DFT results

Ir3Sn/Ir(111) under +1% strain at 100 °C; RPBE harmonic vibrations; ν_C–O (on-top CO) 2025 cm-1
Rh/Ru(0001) under −0.5% strain at 180 °C; RPBE harmonic vibrations; ν_C–O (on-top CO) 2022 cm-1
Rh3Au/Ir(111) under +1.5% strain at 110 °C; RPBE harmonic vibrations; ν_C–O (on-top CO) 2024 cm-1